{"formula": "Magnéli phase tetratitanium heptoxide", "xc": "optB86b-vdW", "total magnetic moment per atom [Bohr magnetons per atom]": 0.07}
{"formula": "inverse spinel iron orthotitanate", "sg": "Imma, #74", "xc": "rev-vdW-DF2", "remark": "in the model cell's axes, which needn't be the real crystal's", "C11 [GPa]": 212, "C12 [GPa]": 124, "C13 [GPa]": 139, "C33 [GPa]": 221, "C44 [GPa]": 45.4, "C66 [GPa]": 28.4}
{"formula": "thorium oxyselenide (ThOSe)", "sg": "P4/nmm, #129", "xc": "LDA", "formation energy [eV per atom]": -3.14}
{"formula": "bismuth magnesium vanadium oxide BiMg2VO6", "sg": "Pnma, #62", "xc": "HSE06, corrected for spin-orbit coupling", "formation energy [eV per atom]": -2.29}